Compound  Space group  System  Method  Remark  Result
PrAuSn  P63mc  holes  HSE06  -  max. power factor/τ (T = 300 K) 0.82 ×10¹⁰ W/(m K² s); max. power factor/τ (T = 600 K) 2.0 ×10¹⁰ W/(m K² s); max. power factor/τ (T = 900 K) 7.8 ×10¹⁰ W/(m K² s)
MgZn2O3  Cc  -  r2SCAN  signs depend on the cell's orientation  piezoelectric coefficient e31 0.47 C/m²; piezoelectric coefficient e32 0.47 C/m²; piezoelectric coefficient e33 -0.91 C/m²; piezoelectric coefficient e35 0.01 C/m²
InAl11O17  P6_3/mmc  -  r2SCAN  -  optical dielectric constant 3.07; vibrational part of the static dielectric constant 11.4; refractive index 1.75; birefringence 0.016; below-bandgap Fresnel reflectance 0.075; electronic polarizability 30.2 Å³ per formula unit
1T-PtSe2  -  valence-band holes  r²SCAN + spin-orbit coupling  The undoped crystal's own electrons and holes change the coefficient by 10 μV/K or more up to 10²⁰ per cm³ at 300 K, up to 10²⁰ at 600 K and up to 10²¹ at 900 K, and the second set's often at heavier doping and lower temperature too. Those values, of which some even have their sign reversed, hang on the overlap, and on giving electrons and holes the same relaxation time. r2SCAN can close a real gap. HSE06 gives these bands no gap  S (900 K, doping 1e+18 cm⁻³) -81 uV/K; S (900 K, doping 1e+19 cm⁻³) -78 uV/K; S (900 K, doping 1e+20 cm⁻³) -52 uV/K; S (900 K, doping 1e+21 cm⁻³) 78 uV/K
Sr(PF6)2  P-4m2  -  r²SCAN+rVV10  without LO-TO splitting  highest optical phonon frequency at Γ 923 cm⁻¹
In2S3  I4_1/amd  -  r2SCAN  -  percent change in lattice parameter a per 1% change in volume 0.33; Δc/c (%) per 1% ΔV/V 0.34
Pd3V2S8  P-3m1  temperature: 600 K  r²SCAN+rVV10  -  cutoff frequency for 50% of the phonon heat transport 29 cm⁻¹; cutoff frequency for 90% of the phonon heat transport 102 cm⁻¹
Sc3Si5  Fdd2  -  r2SCAN  -  ħω_ph at 50% of cumulative ρ(77 K) 16 meV